Computed values

amorphous InGaZnO4 (cooled at 270 K/ps), O atom (neighbours Ga at 1.98 Å (which has 6 O), Ga at 1.99 Å (4 O), In at 2.26 Å (5 O), In at 2.47 Å (5 O); 2.49 Å from the defect) at an O vacancy holding one H (charge -1; as H on metal; the missing O was bonded to 1 In, 1 Ga and 2 Zn; nearest metals Ga at 1.9 Å, In at 2.2 Å, Zn at 2.2 Å, Zn at 2.7 Å and Zn at 3.6 Å) by r²SCAN ΔSCF (remark: not checked against measurements; a learned potential made the glass; it may ionize in a larger cell; metals trap two of the electrons, and in HSE06 such forms are almost never as stable as charge +1; without the cell's charged background, about 0.2 eV higher per unit of positive charge) → ΔBE(O 1s) relative to the O mean in the defect-free film -0.39 eV
bare C54-TiSi2(001), O atom (in OH; bonded to H, and to Ti of the surface; accepting an H bond from O) of reacted H2O2 (split into OH (on Ti) and OH (on Si and Ti)), coverage 0.64 per nm² by PBEsol ΔSCF on r²SCAN+rVV10 geometries (remark: not checked against measurements; the thin slab distorts; the surface is metastable, as it has a lower form; other products may be lower) → O 1s BE shift from O bonded to H and O in H2O2 vapor, with the adsorbate-free surface's WF added -5.70 eV